{"formula": "Bi3 O3 S1", "sg": "No. 148", "xc": "r2SCAN", "B0 [GPa]": 30}
{"formula": "H4 Na2 Ni1", "sg": "No. 139", "xc": "r2SCAN", "B0 [GPa]": 44}
{"formula": "C4 Hf1 Zr4", "sg": "No. 87", "xc": "r2SCAN", "B0 [GPa]": 191}
{"formula": "Y4Al2O9", "sg": "P21/c", "xc": "r²SCAN+rVV10", "B0 [GPa]": 145}
{"formula": "Sc2ZrN2", "sg": "Immm", "xc": "r²SCAN+rVV10", "B0 [GPa]": 165}
{"formula": "Cd2 Mg2 Pd1", "sg": "No. 139", "xc": "r2SCAN", "B0 [GPa]": 67}
{"formula": "chalcopyrite CuGaSe2", "sg": "I-42d", "measured": "bulk modulus 71 GPa (chalcopyrite)", "xc": "r2SCAN", "B0 [GPa]": 70}
{"formula": "Br3 Cd1 In1", "sg": "No. 62", "xc": "r²SCAN+rVV10", "B0 [GPa]": 22}
{"formula": "Mo3Al4Ge2", "sg": "C2", "xc": "r2SCAN", "B0 [GPa]": 169}
{"formula": "Mg7NiMo16O32", "sg": "C2", "xc": "r²SCAN+U", "B0 [GPa]": 159}
{"formula": "Ge2 Hf1 Ru1", "sg": "No. 55", "xc": "PBEsol", "B0 [GPa]": 180}
{"formula": "Al14 Mg3 O24", "sg": "No. 8", "xc": "r²SCAN+rVV10", "B0 [GPa]": 204}